formula, space group, system, method, remark, result
"surface reaction AlFI3_ads → AlI3_ads + F_ads on IrAl(110), Al/Ir termination", -, -, harmonic transition-state theory on optB88-vdW//rev-vdW-DF2, "the same calculation in rev-vdW-DF2 missed its lab check on barriers; a bond is so stretched that an adsorbate may be little more than its pieces; the barrier may be far too high, as the path may not begin at the reactant's lowest pose; only an estimate, as no saddle converged", log10(k_f/s⁻¹) at 200 °C -5.2; log10(k_f/s⁻¹) at 300 °C -2.1; log10(k_f/s⁻¹) at 400 °C 0.1
amorphous 1:3:2 indium-gallium-zinc oxide, -, "O atom (bonded to 2 Ga and 2 Zn at 1.89 to 2.16 Å), defect-free, melt-quenched sample 2", r2SCAN with semicore states, such values missed their lab check; a learned potential made the glass, ¹⁷O quadrupolar coupling constant C_Q 3.87 MHz
ordered Hf0.5Zr0.5O2, P-1, "Y_Hf, chemically ordered alloy", DD-RSH-CAM, this method missed its lab check, transition level ε(+/-) measured from the VBM 1.55 eV; transition level ε(+/-) measured down from the CBM 4.97 eV
"acetylacetone (enol) adsorbed on Ge(100)-(2×1), with one H on each dimer atom", -, "coverage 0.78 per nm², intact", ωB97M-V//r2SCAN+rVV10, not checked against measurements, E_ads (negative for stable adsorption) -0.60 eV